First-principles data

r2SCAN predicts that monoclinic SnCdS2 (C2/m, monoclinic) (under biaxial strain of +1.2% in the (001) plane) has a strain-induced change in total energy of 2.273 meV per atom and an average of the two in-plane principal stresses (tension taken as positive) of 1.333 GPa. PET-OMat-S (machine-learned potential) predicts that orthorhombic Bi2MgSr2 (Cmc2_1, orthorhombic) has a V/N of 37 Å3/atom. r2SCAN gives tetragonal Mo5Lu (P4/mmm, tetragonal) (remark: without LO-TO splitting) a highest optical phonon frequency at Γ of 264 cm-1. HSE06+D3(BJ) predicts that Hf2PS2 (R-3m) has a density of states within about 0.2 eV of the Fermi energy of 0.255 states/eV per atom. RS-DDH predicts that cristobalite-type boron arsenate (under biaxial strain of +1.2% in the (110) plane) has a theoretical electronic band gap of 8.2 eV. As measured, unstrained SrFeO3 (perovskite, Pm-3m) has an ordered moment of 2.7 μB (for Fe, 77 K, helical spin structure). r²SCAN+SOC predicts that cubic perovskite SrFeO3 (Pm-3m) (+4.5% uniaxial strain along [001]) has a density of states within about 0.2 eV of the Fermi energy of 0.160 states/eV per atom, a max. atomic spin moment ms of 3.376 μ_B and a largest magnitude of the atomic orbital moment μL of 0.010 μ_B. r2SCAN gives tetragonal AuCuPt2 (I4/mmm, tetragonal) a V/N of 15 Å3/atom. PBEsol gives CaAl2Se4 (I422) a V/N of 24 Å3/atom. r2SCAN gives tetragonal Cr2MoV3W2 (I4mm, tetragonal) a mass density of 10.91 g/cm3, a mean nearest-neighbour (NN) spacing of 2.582 angstrom, a lattice parameter a of 4.267 angstrom, a lattice constant c of 12.05 angstrom, a mean bond length at the Mo site for 8-fold coordination of 2.639 angstrom and a mean bond length at the V site for 8-fold coordination of 2.608 angstrom. PET-MAD-S 1.6 (machine-learned potential) predicts that tetragonal Ag2Sc3Cd (P4/mmm, tetragonal) has a V/N of 21 Å3/atom. PBEsol+D3(BJ) predicts that tetragonal Cs2ZnCl4 (caesium tetrachlorozincate) (I4/mmm, tetragonal) has a bulk modulus B of 26 GPa. HSE06 gives cubic SnNiNb (F-43m, cubic) a theoretical electronic band gap of 0.0 eV. HSE06 predicts that monoclinic Lu2Cu2STe3 (C2, monoclinic) (lattice fixed to that of Cu2In2STe3) has a theoretical min. direct gap of 2.151 eV. HSE12s+SOC predicts that V6Mo3MnCr2 (Cmmm) (+1.2% uniaxial strain along [010]) has a theoretical electronic band gap of 0.0 eV. PBEsol gives MnPd2 (C2/m) (remark: not the ground state) a net spin moment of 1.5 μ_B/atom. PBEsol gives hexagonal Ir3EuB2 (P6/mmm, hexagonal) a V/N of 13 Å3/atom. In experiments on SnP (Fm-3m), the density is 5.86 g/cm³ (NaCl type, high-pressure phase quenched to ambient, powder X-ray diffraction) and a = 5.536 Å (NaCl type). r2SCAN predicts that rock-salt SnP (Fm-3m) has a mass density of 5.812 g/cm3, a mean nearest-neighbour (NN) spacing of 2.776 angstrom, a lattice parameter a of 5.551 angstrom and an avg. NN distance at the Sn site (6 neighbors) of 2.776 angstrom. r2SCAN predicts that Rb2CaCl2I2 (I4/mmm) has a me* of 0.35 m_0. HSE06 gives LuB6 (Pm-3m) a V/N of 10 Å3/atom. r2SCAN gives Ca2AuO2Cl (R-3m) (on the lattice of Ca2AuO2Br) a mean nearest-neighbour (NN) spacing of 2.287 angstrom and an avg. NN distance at the Cl site (18 neighbors) of 3.462 angstrom. MGGAC predicts that monoclinic PbSn4GeSi2 (Cm, monoclinic) has a density of states within about 0.4 eV of the Fermi energy of 0.069 states/eV per atom. r2SCAN predicts that monoclinic BiSc4Te4 (C2/m, monoclinic) (remark: without LO-TO splitting) has a highest optical phonon frequency at Γ of 222 cm-1. PBEsol predicts that orthorhombic Al2In3P2As3 (Imm2, orthorhombic) (applied [100]–[001] shear of +1.5%) (remark: without LO-TO splitting) has a highest optical phonon frequency at Γ of 392 cm-1. rSCAN gives tetragonal CuPd2Mg3 (P4/mmm, tetragonal) an E_f of -0.5 eV/atom. BEEF-vdW predicts that HfZr3C (Pm-3m) (remark: without LO-TO splitting) has a highest optical phonon frequency at Γ of 486 cm-1. vdW-DF2 gives rhombohedral Cd3Hg2S4Se (R3m, rhombohedral) a V/N of 30 Å3/atom. SevenNet-0 (machine-learned potential) predicts that tetragonal NiTiSi4 (P4/mmm, tetragonal) (under biaxial strain of +0.8% in the (100) plane) has a V/N of 15 Å3/atom. LDA gives rhombohedral KClF2 (R-3m, rhombohedral) a theoretical min. direct gap of 3.186 eV. PET-OMAD-S+D3(BJ) (machine-learned potential) predicts that trigonal GaBP2 (P3m1, trigonal) (under biaxial strain of +3% in the (0001) plane) has a strain-induced change in total energy of 19.49 meV per atom and an average of the two in-plane principal stresses (tension taken as positive) of 6.577 GPa. PET-MAD-S 1.6 (machine-learned potential) predicts that orthorhombic VWGeSi3 (Amm2, orthorhombic) has a Voigt–Reuss–Hill shear modulus of 152.1 GPa, a VRH-averaged elastic modulus E of 357.3 GPa, a Poisson's ratio νH in the Hill approximation of 0.175, a polycrystalline longitudinal elastic wave velocity vl of 6.893 km s⁻¹, a polycrystalline shear wave velocity of 4.328 km s⁻¹ and a Debye temperature from elastic wave velocities of 598.1 K. PET-MAD-S 1.6 (machine-learned potential) predicts that Cd4ZnS4Te (I-4m2) has a bulk modulus B of 57 GPa. PBEsol gives orthorhombic AlGaScN3 (Imm2, orthorhombic) a V/N of 10 Å3/atom.